Formula; Space group; Case; Theory; Remark; Result
H-covered diamond(110); -; neutral S atom on C's site, 1.07 nm² cell; rev-vdW-DF2//r²SCAN+rVV10; "r2SCAN+rVV10 missed its lab check; a carrier lies partly on the slab's underside; includes a rearrangement of the surface; its electronic state is in doubt; the reference's carrier lies at the surface, so it depends on that one's depth"; segregation energy from the fifth atomic layer to the top atomic layer, with that site's H gone to the gas as ½ H2 (negative if favourable) -5.74 eV
amorphous multicomponent oxide with In, Ga and Zn cations in a mole ratio of 1:3:6; -; "O atom (bonded to 1 In and 2 Zn; 2.87 Å from the defect) at an O vacancy holding one H (charge +1; as H on metal; the missing O was bonded to 4 Zn; nearest metals Zn at 1.8 Å, Zn at 2.1 Å, Zn at 2.7 Å, Zn at 2.8 Å and Ga at 3.5 Å)"; HSE06 on r²SCAN geometries; "such values missed their lab check; a learned potential made the glass"; ¹⁷O quadrupole coupling C_Q (eQV_zz/h) 5.06 MHz
Ge_2Si≡Ge• defect near the interface of SiO2 on unstrained Si0.25Ge0.75(001); -; 0.5 Å into the Si0.25Ge0.75 from interface 2, total charge 0, reaction: Ge• + HCl → Ge-Cl + H; HISS; "one path at one site in one model; not checked against measurements"; energy of the final state relative to the initial state 1.14 eV
gas-phase dissociative ionization e⁻ + Te(NHMe)(NEtMe) → Te(NHMe)⁺ + NEtMe + 2 e⁻; -; -; B2GP-PLYP-D3(BJ)//ωB97X-D3(BJ); "not checked against measurements; a ground state's spin is unsure"; thermochemical threshold E_th(0 K) 9.50 eV
amorphous multicomponent oxide with In, Ga and Zn cations in a mole ratio of 1:2:1; -; "In atom (bonded to 5 O and 1 H; to 6 O without the defect; 1.99 Å from the defect) at an O vacancy holding two H (charge +2; as one H on metal and a hydroxyl; the missing O was bonded to 2 In, 1 Ga and 1 Zn; nearest metals Zn at 2.0 Å, In at 2.2 Å, In at 2.3 Å, Ga at 2.5 Å and In at 3.4 Å)"; r²SCAN; "such values missed their lab check, which had only other elements; a learned potential made the glass"; "¹¹⁵In nuclear quadrupole coupling constant (C_Q) 165 MHz; electric field gradient asymmetry parameter 0.39"
pre-reaction adduct of NiCl2 and (CH3)3CNH2 on the gas-phase protolysis path yielding Ni((CH3)3CNH)Cl + HCl; -; triplet multiplicity; PW6B95-D3(BJ)//ωB97X-D3(BJ); not checked against measurements; relative enthalpy at 298 K (vs. separated reactants) -136.5 kJ/mol
rhombohedral LaAlO3; R-3c; Mg on Al's site next to N on O's site, in its lowest form at each charge; HSE; "rough, as the host's stress is far from linear; the supercell may bias an open shell's anisotropy; not checked against measurements"; "ΔE_f (q = +3, E_F = E_VBM) at a hydrostatic volume change ΔV/V_0 = -1.5% 342 meV; ΔE_f (q = +3, E_F = E_VBM) at a hydrostatic volume change ΔV/V_0 = +1.5% -346 meV; change in defect formation energy at +2% biaxial strain in the (001) plane for charge state +3, with the Fermi level at the VBM -369 meV; formation energy at -1% strain under [100] uniaxial stress relative to the unstrained crystal, charge state +3, energetically most favourable orientation, Fermi level at the valence band maximum 120 meV; formation energy at +1% strain under [100] uniaxial stress relative to the unstrained crystal, charge state +3, energetically most favourable orientation, Fermi level at the valence band maximum -52 meV"
gallium zinc oxide (amorphous, 5 Ga per 1 Zn); -; "Ga atom (bonded to 4 O; 3.96 Å from the defect) at an O vacancy holding one H (charge +1; as H on metal; the missing O was bonded to 3 Ga; nearest metals Ga at 1.8 Å, Ga at 2.3 Å, Ga at 3.1 Å, Zn at 3.1 Å and Ga at 3.5 Å)"; r²SCAN; "such values missed their lab check; a learned potential made the glass; the sign means little, as η is near 1"; "⁷¹Ga C_Q 19.4 MHz; electric field gradient asymmetry parameter 0.99"
wurtzite aluminum nitride; -; O_N–Si_Al center, charge +1, spin 1/2, about Cs symmetry, nucleus: Si with 3 N at 1.78 Å, part of the defect and with the most spin; HSE; "this charge is never the stable one; the isotropic part lacks core polarization"; "²⁹Si a_iso -885 MHz; b(²⁹Si) (A∥ = a + 2b) -60.6 MHz"
BAs; F-43m; C on B's site at the coherent twin boundary on (111), a rotation twin, charge +1, relative to its site in the bulk on the polar fault's lower-energy side; r²SCAN (VASP); "not checked against measurements; uncertain by about 0.005 eV from the potential step across the fault"; "relative energy of the site in a hexagonally stacked layer 1.1 Å from the fault centre towards the anion-terminated face 0.009 eV; E_seg (cubic stacking, 1.7 Å from the fault midplane toward the cation face) 0.047 eV; site energy at 3.8 Å from the fault center toward the anion face (cubic stacking) 0.011 eV; E_seg (cubic stacking, 4.5 Å from the fault midplane toward the cation face) 0.023 eV; site energy at 6.6 Å from the fault center toward the anion face (cubic stacking) 0.003 eV"
reaction HfCp2Cl2* + H* → HfCpCl2* + CpH* on Hf/N-terminated HfN(100); -; -; harmonic transition-state theory on r²SCAN+rVV10//rev-vdW-DF2; "the same calculation in rev-vdW-DF2 missed its lab check on barriers; a lower minimum lies just before the saddle; only an estimate, as no saddle converged"; "log10 of the forward rate coefficient in s⁻¹ per surface site at 200 °C, for unit coverages of the reactants -0.2; log10 of the forward rate coefficient in s⁻¹ per surface site at 300 °C, for unit coverages of the reactants 1.9; log10 of the forward rate coefficient in s⁻¹ per surface site at 400 °C, for unit coverages of the reactants 3.4"
amorphous multicomponent oxide with In, Ga and Zn cations in a mole ratio of 2:1:2; -; "O atom (bonded to 3 In and 1 Zn; 2.62 Å from the defect) at an O vacancy holding one H (charge -1; as H on metal; the missing O was bonded to 3 In and 1 Zn; nearest metals In at 1.8 Å, In at 2.2 Å, Zn at 2.2 Å, In at 2.3 Å and Zn at 3.7 Å)"; HSE06 on r²SCAN geometries; "such values missed their lab check; a learned potential made the glass; it may ionize in a larger cell; metals trap two of the electrons, and in HSE06 such forms are almost never as stable as charge +1"; ¹⁷O quadrupole coupling C_Q (eQV_zz/h) -2.14 MHz
the gas-phase ligand exchange SiCl3CH3 + Al(CH3)3 → SiCl2(CH3)2 + Al(CH3)2Cl; -; -; transition-state theory with Eckart tunneling on PW6B95-D3(BJ)//ωB97X-D3(BJ); not checked against measurements; "log₁₀[k_∞(100 °C)/(cm³ molec⁻¹ s⁻¹)] -26.0; log₁₀[k_∞(200 °C)/(cm³ molec⁻¹ s⁻¹)] -23.8; log₁₀[k_∞(300 °C)/(cm³ molec⁻¹ s⁻¹)] -22.3; log₁₀[k_∞(400 °C)/(cm³ molec⁻¹ s⁻¹)] -21.2"
C (carbon); Fd-3m, cubic; Mg_C–S_C center, charge +1, spin 1/2, about C3v symmetry, nucleus: S with 3 C at 1.75 Å and 1 Mg at 2.16 Å, part of the defect, 2.52 Å from the atom with the most spin; PBEsol on HSE06 geometries; the isotropic part lacks core polarization; "isotropic hyperfine parameter a for ³³S 246 MHz; dipolar part T of the ³³S hyperfine tensor (A∥ = A_iso + 2T) 13.7 MHz"
amorphous In-Ga oxide (In:Ga = 2:1); -; "O atom (bonded to 2 In and 1 Ga; 3.56 Å from the defect) at an O vacancy holding one H (charge +1; as H on metal; the missing O was bonded to 3 In and 1 Ga; nearest metals In at 2.2 Å, In at 2.2 Å, In at 2.2 Å, Ga at 2.3 Å and Ga at 4.0 Å)"; r²SCAN; "such values missed their lab check; a learned potential made the glass"; "¹⁷O quadrupole coupling C_Q (eQV_zz/h) 4.96 MHz; electric field gradient asymmetry parameter 0.70"
cubic indium(III) phosphide; F-43m, cubic; point defect Na_i, 1×10²⁰ cm⁻³ of defects in the +1 charge state, neglecting phonon-carrier scattering; HSE06 (partly with r²SCAN force constants) + T-matrix and Boltzmann transport; "the same calculation in r2SCAN missed its lab check on dopants that give free carriers; the defect's scattering is probably a little low"; "phonon thermal conductivity degradation (T = 300 K) 47 %; 1/κ_defective − 1/κ_pristine at 300 K 12 m K/kW"
an adlayer of CH on Ir(100); -; 1.19 nm² cell; rev-vdW-DF2; -; "WF at 10.1 per nm² 4.08 eV; mean atoms-in-molecules (Bader) net charge per adsorbate at 10.1 per square nanometre -0.37 e; WF at 11.8 per nm² 3.78 eV; mean atoms-in-molecules (Bader) net charge per adsorbate at 11.8 per square nanometre -0.35 e; WF at 13.4 per nm² 3.46 eV; mean atoms-in-molecules (Bader) net charge per adsorbate at 13.4 per square nanometre -0.32 e"
GaF3(01-12) at its fivefold site; -; reaction Ga(NH2)3* → Ga vacancy + Ga(NH2)3(g) at a top Ga atom (originally bonded to 5 F), 2.01 nm² cell; r²SCAN+rVV10; not checked against measurements; etch product desorption energy 6.13 eV
Ni(111) (clean surface); -; ordered monolayer of the phosphonic acid C11H25O4P (R-PO(OH)2 → RPO3H* + ½ H2, R = 11-hydroxyundecyl), packing density 3.85 molecules/nm², 1 per supercell; r²SCAN+rVV10 on rev-vdW-DF2 geometries; "this kind of calculation missed its lab check; such changes were mostly too negative"; work function shift relative to the uncoated surface -1.65 eV
amorphous InGaZnO4; -; "O atom (bonded to 1 In, 2 Ga and 1 Zn; 2.66 Å from the defect) at an O vacancy holding one H (charge -1; as H on metal; the missing O was bonded to 2 In and 1 Zn; nearest metals In at 1.8 Å, In at 1.9 Å, Zn at 2.2 Å, Ga at 2.8 Å and Ga at 3.0 Å)"; HSE06 on r²SCAN geometries; "such values missed their lab check; a learned potential made the glass; the structure isn't a minimum in HSE06; it may ionize in a larger cell; metals trap two of the electrons, and in HSE06 such forms are almost never as stable as charge +1; the sign means little, as η is near 1"; ¹⁷O quadrupole coupling C_Q (eQV_zz/h) -3.70 MHz
alpha-quartz silicon dioxide; P3221, trigonal; Mg_Si–S_O center, charge +1, spin 1/2, about C1 symmetry, nucleus: O with 2 Si at 1.61 to 1.64 Å, 3.01 Å from the atom with the most spin; HSE; this charge is never the stable one; "a_iso(¹⁷O) -14.1 MHz; anisotropic part b of the ¹⁷O hyperfine interaction (A∥ = a_iso + 2b) -2.17 MHz; quadrupolar coupling constant χ of oxygen-17 -5.84 MHz; asymmetry parameter η 0.24; net spin within the atom's Voronoi cell 0.015 electrons; local s-channel spin population (PAW-sphere projection) 0.002 electrons"
reaction Co(tmeda)Cl2(g) + 2 Zn(C2H5)2(g) → Co(s) + 2 Zn(C2H5)Cl(g) + CH3N(CH3)CHCHN(CH3)CH3(g) + C2H4(g) + C2H6(g) + H2(g); -; tmeda: tetramethylethylenediamine; ωB97M-V with measured sublimation enthalpies; this method missed its lab check; Δ_rH(298 K) 0.35 eV
oxygen vacancy near the interface between amorphous Al2O3 and SnO(001); -; site with bonds to 3 Al in the amorphous Al2O3 layer, 6.1 Å from interface 2, E_F at the top of the SnO valence band, with respect to O2 molecules; r²SCAN+rVV10; "one site in one model; a lower structure may be missing; not checked against measurements"; formation energy of the +2 charge state 5.61 eV
the gas-phase addition WO2Cl2 + HCOOH → WO(HCOO)(OH)Cl2; -; -; r²SCAN-D4//ωB97X-D3(BJ); "not checked against measurements; part of the path wasn't followed, so the barrier may be higher"; enthalpy of the singlet transition state for step 2 of 2 relative to the separated reactants at 298 K -43.3 kJ/mol
the reaction AlH3(N(CH3)3)* → AlH3* + N(CH3)3* on Rh(111) precovered with 2.5 Me-amd per nm²; -; 1.57 nm² cell, Me-amd: N,N'-dimethylacetamidinate; optB88-vdW//rev-vdW-DF2; "the same calculation in rev-vdW-DF2 missed its lab check on clean surfaces' barriers; it may split as it lands; no saddle, and the path may rise further"; proposed-path barrier height above the adsorbed initial state 1.16 eV
GaAs (001) (beta2(2x4) reconstruction, otherwise clean); -; "reaction Al(CH3)2* → AlCH3* + CH3* (decomposition of an adsorbed fragment; the group's CH3 moves to a surface Ga atom that is two bonds from its site, and its Al atom bonds to a surface As atom that is bonded to its site) at a threefold atom at the trench's edge and the dimer atom that it bears (Ga-CH3 and As-Al(CH3)2), in-plane supercell area 2.55 nm²"; transition-state theory on HSE06-D3(BJ)//r²SCAN+rVV10; "r2SCAN+rVV10 missed its lab check on barriers; the surface rearranged as it relaxed"; "log10 of k in 1/s for the activated step at a temperature of 400 °C 3.8; log10 of k in 1/s for the activated step at a temperature of 550 °C 5.4; log10 of k in 1/s for the activated step at a temperature of 700 °C 6.4"
monoclinic (P21/c) HfO2 with Ca on 6.25% of the cation sites and Nb on 12.5% of the cation sites; -; stress-free, one quasi-random Hf26Nb4Ca2O64 cell; r²SCAN+rVV10; -; "mean Born dynamical charge of Nb 6.06 e; mean Born dynamical charge of Hf 5.19 e; mean Born dynamical charge of Ca 2.56 e; mean Born dynamical charge of O -2.57 e"
α-Al2O3; R-3c; Mg on Al's site next to Zn on Al's site, charge 0, spin 1, about C1 symmetry, nucleus: O with 2 Al at 1.84 to 1.94 Å, 1 Zn at 1.93 Å and 1 Mg at 2.06 Å, 2.92 Å from the atom with the most spin; HSE; -; "a_iso(¹⁷O) -13.8 MHz; anisotropic part b of the ¹⁷O hyperfine interaction (A∥ = a_iso + 2b) -28.6 MHz; quadrupolar coupling constant χ of oxygen-17 -8.16 MHz; asymmetry parameter η 0.26; net spin within the atom's Voronoi cell 0.348 electrons; local s-channel spin population (PAW-sphere projection) 0.006 electrons"
bare m-HfO2(-111); -; band of the antisymmetric Hf-O stretch of O bonded to two Hf (one mode per cell) at the reacting site after the step HfCl3* → HfCl2* + Cl* (earlier: HfCl4 dissociates at its bond to Cl), 1.3 nm² per periodic cell; r²SCAN+rVV10; the product may have lower forms; "average bond length for the stretching mode 1.939 Å; Cartesian interatomic force constant along the bond 18.4 eV/Å²; relative contribution of the named vibration to the band 75 %"
gallium zinc oxide (amorphous, 1 Ga per 5 Zn); -; "O vacancy holding one H (charge 0; as H on metal; the missing O was bonded to 2 Ga and 1 Zn; nearest metals Ga at 1.9 Å, Ga at 2.1 Å, Zn at 2.5 Å, Zn at 2.8 Å and Zn at 2.8 Å)"; LAK on r²SCAN geometries; "not checked against measurements; a learned potential made the glass; it may ionize in a larger cell; this form is never the stable one in HSE06"; "standard deviation of the complete electron paramagnetic resonance line shape from hyperfine coupling to indium, gallium and hydrogen nuclei 0.5 mT; RMS field spread σ_B of the whole In, Ga and H EPR hyperfine pattern about its center of gravity (largest single-nucleus contribution excluded) 0.4 mT; normalized participation ratio of the spin density (~150-atom cell) 0.052"
interstitial H near the interface of amorphous Al2O3 on amorphous Si3N4; -; 2.3 Å into the amorphous Si3N4 from interface 2, bonded to 1 N at charge +1, bonded to 1 Al + 1 Si at charge -1; HSE; "one site in one model; a metastable level; the H stays a proton, with its electrons on the stack's own atoms; its depth differs with its charge; this method missed its lab check"; "0/-1 CTL referenced to the VBM of amorphous Si3N4 0.20 eV; CTL (0/-1) depth below the a-Si3N4 CBM 4.24 eV; 0/-1 CTL referenced to the VBM of amorphous Al2O3 2.33 eV; CTL (0/-1) depth below the a-Al2O3 CBM 3.10 eV"
uncovered (111) face of In2O3 in its bixbyite form; -; "surface O atom (bonded to H and 3 In; 0.1 Å above the adsorbate-free surface's top heavy atom) beside reacted HCl (split into Cl (on In) and H (on O)), at a coverage of 0.56/nm²"; HSE06 ΔSCF on r²SCAN+rVV10 geometries; "its lab check passed, but had no case like this; other products may be lower"; "BE(O 1s) relative to E_vac of the surface prior to adsorption (single-line experimental calibration) 537.01 eV; O 1s relative binding energy (substrate line set to zero) 2.11 eV"